Calculated properties

We ran HSE06 on an oxygen interstitial in ferroelectric orthorhombic HfO2 (charge -1, spin 1/2, about C1 symmetry, nucleus: Hf with 8 O at 2.06 to 2.49 Å, 2.1 Å from the atom with the most spin) (remark: this charge is never the stable one; the electron may be partly the host's own; the isotropic part lacks core polarization) and found that its isotropic hyperfine coupling constant of ¹⁷⁷Hf is -25.5 MHz and its b(¹⁷⁷Hf) in A∥ = a + 2b is 0.89 MHz.
When an O atom (bonded to 3 In and 1 Zn; 3.58 Å from the defect) at interstitial H (charge +1; as a hydroxyl; nearest metals Zn at 2.3 Å, Zn at 2.3 Å, Zn at 2.7 Å, Zn at 2.7 Å and Ga at 2.8 Å) in a-InGaZnO (In:Ga:Zn = 2:1:3) is calculated with HSE06 on r2SCAN geometries (remark: such values missed their lab check; a learned potential made the glass), the ¹⁷O NMR quadrupolar coupling parameter C_Q is 1.62 MHz.
We ran r2SCAN+rVV10 on a lone Pt atom on free-standing graphene with a single C vacancy, strained by +6% biaxially (at the top of the penetration barrier) and found that its vertical distance from the sheet midplane is 0.00 Å, its Bader charge on the Pt atom is 0.36 e, its Pt magnetic moment (Hirshfeld) is 0.00 Bohr magnetons, its net spin magnetization is 0 Bohr magnetons, its shortest Pt–C interatomic distance is 1.87 Å and its sheet deformation energy is 0.33 eV.
When the gas-phase reaction P(OSiMe3)3 → P(OSiMe3)2 + OSiMe3 is calculated with a collision-limit estimate on PBE0-D3(BJ) (remark: not checked against measurements), the log10 of the upper limit to the high-pressure-limit rate constant (s⁻¹) at 200 °C is -27.2, the log10 of the upper limit to the high-pressure-limit rate constant (s⁻¹) at 300 °C is -18.8 and the log10 of the upper limit to the high-pressure-limit rate constant (s⁻¹) at 400 °C is -12.8.
We ran r2SCAN on Nb solute at the Σ11 (113)/[1-10] symmetrical tilt grain boundary of bcc Mo (area per solute atom of 0.99 nm²) (remark: only its sign was checked against measurements) and found that its Rice-Wang change in cleavage work per impurity atom (negative when embrittling), impurity at its minimum-energy site on either cleaved surface is 0.45 eV and its change in ideal work of separation per area, solute in its most stable free-surface site on either side is 0.07 J m⁻².
When one Mn atom on free-standing monolayer 1T-SnS2 with two S vacancies, one in each face and as close as they can be is calculated with rev-vdW-DF2 on r2SCAN+rVV10 geometries (remark: the same calculation in r2SCAN+rVV10 missed its lab check), the transition-state energy for penetration relative to the free atom is -2.05 eV and the saddle-point energy for permeation through the sheet, relative to an adatom on the pristine sheet is 1.38 eV.
We ran r2SCAN+rVV10 on acetic acid vapor adsorbed on unpassivated W(110) (non-dissociative adsorption, θ = 0.88 nm⁻²) (remark: at best metastable, as a reacted form is lower in r2SCAN+rVV10) and found that its closest bonding distance of adsorbate O to surface W is 2.10 Å, its closest bonding distance of adsorbate C to surface W is 2.20 Å, its largest change in C-O bond length on adsorption is 0.248 Å, its largest change in C-H bond length on adsorption is 0.008 Å and its largest change in O-H bond length on adsorption is 0.005 Å.
When the reaction Mo(CO)6 → Mo(CO)5* + CO at a full inhibitor layer of 2,2,6,6-tetramethyl-3,5-heptanedione (enol) (bound by Hthd + OH* → C11H19O2* + H2O; 1.4 per nm²) on amorphous SiO2 surface with an OH density of 4.1 nm⁻² (1.45 nm² supercell) is calculated with r2SCAN+rVV10 (remark: not checked against measurements; an unconfirmed saddle; one patch of a glass that a learned potential made; the reference layer relaxed to a lower form; the slab has a lower form), the transition-state energy relative to the separated reactants is 1.19 eV, the activation energy Ea referenced to the adsorbed state is 1.74 eV and the ΔETS = ETS(with inhibitor) − ETS(without inhibitor), best site on each surface is 0.82 eV.
We ran RPBE//rev-vdW-DF2 on the breakup of adsorbed Al(N(CH3)2)F into surface-bound AlF and N(CH3)2 fragments on the Al/Rh-terminated (110) face of RhAl (remark: this method puts whole depositions too far uphill) and found that its ΔEr (each adsorbed species calculated separately) is 0.56 eV.
We ran optB88-vdW//rev-vdW-DF2 on the elementary step CH3CH(CH3)NCCHNC(CH)CH3* → CH3CH(CH3)NCCHNC(C)CH3* + H* at the Al/Co-terminated (110) surface of CoAl (remark: the same calculation in rev-vdW-DF2 missed its lab check; the program warned about an electronic state) and found that its reaction barrier measured from the adsorbed reactant is 0.76 eV.
We ran a collision-limit estimate on ωB97M-V//PBE0-D3(BJ) on the gas-phase reaction Al(allyl)3 → Al(allyl)2 + allyl (remark: not checked against measurements) and found that its log10 of the upper limit to the high-pressure-limit rate constant (s⁻¹) at 200 °C is -11.1, its log10 of the upper limit to the high-pressure-limit rate constant (s⁻¹) at 300 °C is -5.8 and its log10 of the upper limit to the high-pressure-limit rate constant (s⁻¹) at 400 °C is -2.0.
We ran PBEsol on Mo on Al's site in L12 Al3Sc (Pm-3m) (remark: not checked against measurements) and found that its formation energy change ΔE_form for a -1.5% hydrostatic change in cell volume is 19 meV, its formation energy change ΔE_form for a +1.5% hydrostatic change in cell volume is -18 meV, its E_f(ε) − E_f(0) for biaxial strain ε = -2% in the (001) plane, most favorable orientation is -59 meV, its E_f(ε) − E_f(0) for biaxial strain ε = +2% in the (001) plane, most favorable orientation is -88 meV, its change in defect formation energy at -1% strain under uniaxial stress along [100], most favorable orientation is -12 meV and its change in defect formation energy at +1% strain under uniaxial stress along [100], most favorable orientation is -43 meV.